{"formula": "Rb2Sn2S3", "sg": "I2_13", "xc": "phonons at Γ and the response to a field (r2SCAN+rVV10)", "static permittivity entered in the AMSET transport calculation": 9.4, "effective polar phonon energy [meV]": 29}
{"formula": "CdZn4Se4S", "sg": "I-4", "xc": "hybrid DFT (HSE06)", "calculated band gap [eV]": 2.32}
{"formula": "Ho3Fe4Ge4", "sg": "Immm", "xc": "r2SCAN, from the optical spectrum", "free-carrier plasma frequency ω_p [eV]": 1.68}
{"formula": "Sc4GeS2", "sg": "Pnma", "xc": "DFT (r2SCAN)", "B_0 [GPa]": 90}